Calculations on In substituting for Zn (site 2 of 2) in CdZn3Se4 in Pmm2 (1 in 12) with LDA (remark: doubtful: it includes the strain energy of another functional's geometry) yield a substitution energy E_sub of 1.34 eV.
Calculations on tin replacing bismuth in orthorhombic BiGaO3 in Pmc2_1 (1-in-6 replacement) with LDA (remark: doubtful: it includes the strain energy of another functional's geometry) yield a substitution energy E_sub of 0.44 eV.
With vdW-DF2, we obtain for titanium replacing calcium (site 3 of 3) in 5H-CaAlSi (1-in-15 replacement) a substitution energy E_sub of 1.48 eV.
Calculations on indium replacing scandium (12-fold site) in monoclinic Sc3AsTe in P2_1/m (1-in-18 replacement) with HSE06 yield a substitution energy E_sub of 0.65 eV.
Calculations on arsenic replacing tellurium in monoclinic Ag2SnSe2Te in Cm (1-in-6 replacement) with SevenNet-l3i5 (machine-learned potential) yield a substitution energy E_sub of 0.42 eV.
With PET-OMAD-S (machine-learned potential), we obtain for Si substituting for Ge (9-fold site) in Pd3Ni4Ge4 in Imm2 (1 in 12) a substitution energy E_sub of -0.60 eV.
With rev-vdW-DF2, we obtain for Ge substituting for Si in TiNb2Si2 in P4/mbm (1 in 12) (remark: doubtful: it includes the strain energy of another functional's geometry) a substitution energy E_sub of 0.62 eV.
Calculations on Mg substituting for Pt in L12 Fe3Pt in Pm-3m (1 in 8) with PET-OMat-S (machine-learned potential) yield a substitution energy E_sub of 1.23 eV.
Calculations on titanium replacing hafnium (site 1 of 2) in rhombohedral hafnium indium carbide in R3m (1-in-14 replacement) with MACE-MPA-0 (machine-learned potential) yield a substitution energy E_sub of 0.22 eV.
With rev-vdW-DF2, we obtain for gallium replacing aluminum (next to 6 Al, 2 Nb, 2 Ti and 2 W) in tetragonal TiNbWAl5 in P4/mmm (1-in-20 replacement) (remark: doubtful: it includes the strain energy of another functional's geometry) a substitution energy E_sub of 0.18 eV.
Calculations on lanthanum replacing barium in tetragonal BaYIn2 in P4/mmm (1-in-8 replacement) with HSE06 yield a substitution energy E_sub of 0.01 eV.
Calculations on Sb substituting for Sn in GeSi5C5Sn in Pm (1 in 4) with PBEsol yield a substitution energy E_sub of 1.08 eV.
Calculations on gold replacing cobalt in tetragonal cobalt distannide in I4/mcm (1-in-8 replacement) with PBEsol yield a substitution energy E_sub of 0.46 eV.
With vdW-DF3-opt2, we obtain for phosphorus replacing nitrogen (next to 2 Ge and 2 Si) in orthorhombic SnGe2Si3N8 in Imm2 (1-in-16 replacement) (remark: doubtful: it includes the strain energy of another functional's geometry) a substitution energy E_sub of 3.39 eV.
Calculations on As substituting for P (next to 3 Ru and 6 Zr) in ZrRuP in P31m (1 in 9) with LAK (remark: doubtful: it includes the strain energy of another functional's geometry) yield a substitution energy E_sub of 0.76 eV.
Calculations on magnesium replacing silicon (site 2 of 2) in triclinic silica in P-1 (1-in-12 replacement) with r2SCAN yield a substitution energy E_sub of 7.07 eV.
Calculations on hafnium replacing yttrium (14-fold site) in tetragonal Y3ZrRh4 in P4/mmm (1-in-12 replacement) with PBEsol yield a substitution energy E_sub of 0.05 eV.
With optB88-vdW, we obtain for scandium replacing platinum in cooperite (platinum(II) sulfide) (1-in-16 replacement) (remark: doubtful: it includes the strain energy of another functional's geometry) a substitution energy E_sub of -3.01 eV.
With r2SCAN, we obtain for nitrogen replacing sulfur in orthorhombic BaIn2S2Se2 in Cccm (1-in-8 replacement) a substitution energy E_sub of 3.90 eV.
Calculations on vanadium replacing tin (site 2 of 2) in rhombohedral tin disulfide in R-3m (1-in-12 replacement) with rVV10 yield a substitution energy E_sub of -0.78 eV.
Calculations on silver replacing magnesium in hexagonal MgTa3B8 in P6/mmm (1-in-4 replacement) with rev-vdW-DF2 (remark: doubtful: it includes the strain energy of another functional's geometry) yield a substitution energy E_sub of 2.52 eV.
Calculations on gallium replacing magnesium (site 1 of 4) in tetragonal Mg9In2Al in P4/mmm (1-in-36 replacement) with MACE-MPA-0 (machine-learned potential) yield a substitution energy E_sub of -0.17 eV.
Calculations on tin replacing indium (site 2 of 4) in trigonal In4Ga2AsSb5 in P3m1 (1-in-12 replacement) with PBEsol+D3(BJ) (remark: doubtful: it includes the strain energy of another functional's geometry) yield a substitution energy E_sub of 0.40 eV.
Calculations on La substituting for Ti in MoSi2-type Ti2Pd in I4/mmm (1 in 18) with PBEsol yield a substitution energy E_sub of 1.72 eV.